First-principles data

Compound & Space group & Case & Theory & Remark & Result \\
\hline
RuCo$_3$Si$_4$ & R3 & [1$\bar{1}$00] axis strained uniaxially by -4.5% & PBEsol & doubtful & energy difference ΔE with respect to the unstrained lattice 22.98 meV/atom \\
rhombohedral LaAlO$_3$ & R$\bar{3}$c & biaxially strained by +3% in the (11$\bar{2}$0) plane & PET-OMat-S (machine-learned potential) & - & energy difference ΔE with respect to the unstrained lattice 21.38 meV/atom; avg. in-plane stress (+ = tension) 10.03 GPa \\